With r2SCAN+rVV10, we obtain for the band of the O-C stretch of CH3 bonded to O (mixed with the Si-O stretch of O bonded to C and Si; 8 modes per cell) on α-cristobalite SiO$_2$(101) slab bearing 4.9 OCH$_3$ per square nanometer of surface (simulation cell of 1.6 nm²) a mean length of the stretching bonds of 1.427 Å, a Cartesian force constant between the bond's two atoms (along the bond) of 20.9 eV/Å² and a share of the named motion in the band of 67 %.
Calculations on a W substitutional on Hf adjacent to a Zr substitutional on Hf in monoclinic HfO$_2$ in P2$_1$/c (charge +2, atom: W with 7 O at 1.87 to 2.19 Å, part of the defect) with r2SCAN ΔSCF (remark: such values missed their lab check, which had only other elements) yield a core-level W 4f binding-energy shift (relative to W on Hf's site at charge +2) of -0.02 eV, an initial-state part of the W 4f shift (relative to W on Hf's site at charge +2) of -0.02 eV and a final-state (screening) part of the W 4f shift (relative to W on Hf's site at charge +2) of 0.00 eV.